- [Pt(NH₂OH)(H₂O)₃]²⁺(aq), square planar, singlet, ligand bound by 1 amine N, protonated at O on N; ligand, in any protonation state: hydroxylamine: B3LYP-D4/C-PCM with no outer waters Pt–N(amine) bond length 2.014 Å, shortest bond distance between platinum and an aqua ligand 2.045 Å, largest Pt–Ow bond distance 2.084 Å